When the 121Sb nuclear gamma resonance (NGR) spectrum of orthorhombic Rb2AuSbS4 (Pbcm, #57) is calculated with r²SCAN+rVV10, the isomer shift against InSb (Sb) is 2.46 mm/s, the quadrupole coupling (Sb) is 3.48 mm/s, the field gradient Vzz (Sb) is -7.93 ×10²¹ V/m² and the field gradient's asymmetry (Sb) is 0.44.
When the 121Sb nuclear gamma resonance (NGR) spectrum of monoclinic SbH3C2O4F6 (Cc, #9) is calculated with r²SCAN+rVV10, the isomer shift against InSb (Sb) is 10.01 mm/s, the quadrupole coupling (Sb) is 2.38 mm/s, the field gradient Vzz (Sb) is -5.43 ×10²¹ V/m² and the field gradient's asymmetry (Sb) is 0.96.
When the 121Sb nuclear gamma resonance (NGR) spectrum of tetragonal NbPd14Sb (P4/mmm, #123) is calculated with r2SCAN meta-GGA, the isomer shift against InSb (Sb) is 1.99 mm/s, the quadrupole coupling (Sb) is 2.10 mm/s, the field gradient Vzz (Sb) is -4.79 ×10²¹ V/m² and the field gradient's asymmetry (Sb) is 0.00.
When the 121Sb nuclear gamma resonance (NGR) spectrum of trigonal LiGeSbF6 (P3, #143) is calculated with r²SCAN+rVV10, the isomer shift against InSb (Sb) is -6.28 mm/s, the quadrupole coupling (Sb) is 16.52 mm/s, the field gradient Vzz (Sb) is -37.7 ×10²¹ V/m² and the field gradient's asymmetry (Sb) is 0.00.
We ran r2SCAN meta-GGA on the 121Sb Mössbauer spectrum of LiSbP2O7 (P21) and found that its isomer shift against InSb (Sb) is -8.66 mm/s, its quadrupole coupling (Sb) is 11.88 mm/s, its field gradient Vzz (Sb) is -27.1 ×10²¹ V/m² and its field gradient's asymmetry (Sb) is 0.18.
When the 121Sb nuclear gamma resonance (NGR) spectrum of tetragonal Nb5Ge2Sb (I4/mcm, #140) is calculated with r2SCAN meta-GGA, the isomer shift against InSb (Sb) is 2.92 mm/s, the quadrupole coupling (Sb) is -3.54 mm/s, the field gradient Vzz (Sb) is 8.07 ×10²¹ V/m² and the field gradient's asymmetry (Sb) is 0.00.
When the 121Sb nuclear gamma resonance (NGR) spectrum of rhombohedral NaTl2SbO6 (R3, #146) is calculated with r2SCAN meta-GGA, the isomer shift against InSb (Sb) is 7.66 mm/s, the quadrupole coupling (Sb) is -0.33 mm/s, the field gradient Vzz (Sb) is 0.76 ×10²¹ V/m² and the field gradient's asymmetry (Sb) is 0.00.
We ran r²SCAN+rVV10 on the 121Sb nuclear gamma resonance (NGR) spectrum of tetragonal RbLi2SbS4 (I-42m, #121) and found that its isomer shift against InSb (Sb) is 2.72 mm/s, its quadrupole coupling (Sb) is 0.65 mm/s, its field gradient Vzz (Sb) is -1.48 ×10²¹ V/m² and its field gradient's asymmetry (Sb) is 0.00.
When the 121Sb nuclear gamma resonance (NGR) spectrum of orthorhombic SrNi5Sb2 (Immm, #71) is calculated with r2SCAN meta-GGA, the isomer shift against InSb (Sb) is 2.00 mm/s, the quadrupole coupling (Sb) is 4.29 mm/s, the field gradient Vzz (Sb) is -9.79 ×10²¹ V/m² and the field gradient's asymmetry (Sb) is 0.73.
We ran r²SCAN+rVV10 on the 121Sb nuclear gamma resonance (NGR) spectrum of monoclinic Tl3SbBr6 (P2_1/c, #14) and found that its isomer shift against InSb (Sb) is -9.63 mm/s, its quadrupole coupling (Sb) is 0.31 mm/s, its field gradient Vzz (Sb) is -0.70 ×10²¹ V/m² and its field gradient's asymmetry (Sb) is 0.52.
When the 121Sb nuclear gamma resonance (NGR) spectrum of rock-salt ScSb (Fm-3m, #225) is calculated with r²SCAN+rVV10, the isomer shift against InSb (Sb) is 1.30 mm/s and the quadrupole coupling (Sb) is 0.00 mm/s.
When the 121Sb nuclear gamma resonance (NGR) spectrum of orthorhombic Sn4Sb2TeSe (Fmm2, #42) is calculated with r²SCAN+rVV10, the isomer shift against InSb (Sb) is -1.17 mm/s.
When the 121Sb nuclear gamma resonance (NGR) spectrum of tetragonal Ba4SiSb4 (P4_2/nmc, #137) is calculated with r²SCAN+rVV10, the isomer shift against InSb (Sb) is 0.73 mm/s, the quadrupole coupling (Sb) is -15.53 mm/s, the field gradient Vzz (Sb) is 35.4 ×10²¹ V/m² and the field gradient's asymmetry (Sb) is 0.27.
We ran r²SCAN+rVV10 on the 121Sb nuclear gamma resonance (NGR) spectrum of hexagonal BaCuSb (P-6m2, #187) and found that its isomer shift against InSb (Sb) is 1.68 mm/s, its quadrupole coupling (Sb) is 3.47 mm/s, its field gradient Vzz (Sb) is -7.92 ×10²¹ V/m² and its field gradient's asymmetry (Sb) is 0.00.
When the 121Sb nuclear gamma resonance (NGR) spectrum of orthorhombic LaBiSb (Cmcm, #63) is calculated with r²SCAN+rVV10, the isomer shift against InSb (Sb) is -1.34 mm/s, the quadrupole coupling (Sb) is 13.98 mm/s, the field gradient Vzz (Sb) is -31.9 ×10²¹ V/m² and the field gradient's asymmetry (Sb) is 0.03.
We ran r²SCAN+rVV10 on the 121Sb nuclear gamma resonance (NGR) spectrum of monoclinic BiSb (P2/m, #10) and found that its isomer shift against InSb (Sb) is -2.30 mm/s, its quadrupole coupling (Sb) is 3.11 mm/s, its field gradient Vzz (Sb) is -7.10 ×10²¹ V/m² and its field gradient's asymmetry (Sb) is 0.82.